{"compound": "tetragonal C12A7", "space_group": "I-4", "method": "r²SCAN", "r2SCAN band gap without spin-orbit coupling [eV]": 2.26, "expt.": "Ca12Al14O33 (I-43d): band gap = 7.0 eV (stoichiometric insulating C12A7, approximate)"}
{"compound": "monoclinic AgBr4CsMg", "space_group": "P21/m", "method": "r2SCAN+rVV10", "ΔE_hull [meV atom⁻¹]": 72, "E_coh per atom [eV/atom]": 3.08, "crystal density [g cm⁻³]": 4.29}
{"compound": "Y3Al4Si2", "space_group": "P-62m", "method": "r²SCAN", "Al–Si nearest-neighbor distance [angstrom]": 2.68, "minimum Al–Al interatomic distance [angstrom]": 2.73, "Y–Al nearest-neighbor distance [angstrom]": 2.84}
{"compound": "trigonal Au2ScZn2Zr", "space_group": "P-3m1", "method": "r²SCAN", "Sc 3d electron count per atom (filled states)": 2.0, "Sc 3d-band center vs. EF (occupied states) [eV]": -2.03, "Zr 4d electron count per atom (filled states)": 3.4, "Zr 4d-band center vs. EF (occupied states) [eV]": -2.13, "Au 5d electron count per atom (filled states)": 9.6, "Au 5d-band center vs. EF (occupied states) [eV]": -5.14}
{"compound": "monoclinic CaRu2Si4Sr", "space_group": "Pm", "method": "r²SCAN", "ε″ (interband, 0.5 eV)": 40, "ε″ (interband, 0.75 eV)": 25, "ε″ (interband, 1 eV)": 17, "ε″ (interband, 1.25 eV)": 14, "ε″ (interband, 1.5 eV)": 12, "ε″ (interband, 2 eV)": 12}
{"compound": "Ni2Te3", "space_group": "R-3c", "method": "r²SCAN", "Ni–Te nearest-neighbor distance [angstrom]": 2.58}
{"compound": "Sr5Ag2In", "space_group": "I4/mcm", "method": "r²SCAN", "minimum Ag–Ag interatomic distance [angstrom]": 2.86, "Sr–Ag nearest-neighbor distance [angstrom]": 3.40, "Sr–In nearest-neighbor distance [angstrom]": 3.61}
{"compound": "rhombohedral La3Ni7Ru2", "space_group": "R-3m", "method": "r²SCAN", "ρλ figure of merit along the worst transport axis [×10⁻¹⁶ Ω m²]": 41.3}